First-principles data

* Mn2GeI6 in P-31m, sheet, 2 layers: HSEsol (remark: not the ground state) maximum spin magnetic moment on a single atom 4.534 μ_B
* Sr2LiPd4Sb3 in P-4m2, No. 115: r2SCAN D(E) averaged from about 0.4 eV below to about 0.4 eV above E_F 0.412 states/eV per atom
* Ta3Nb2 in I4/mmm, No. 139, Hf_Ta (next to 4 Nb and 4 Ta), 1 out of 15: r2SCAN D(E) averaged from about 0.4 eV below to about 0.4 eV above E_F 1.336 states/eV per atom
* AgIn4(110) slab in I4/mmm, No. 139, t_film = 9.3 Å: SCAN+rVV10 (remark: doubtful: it includes the strain energy of another functional's geometry) γ_surf 0.51 J/m2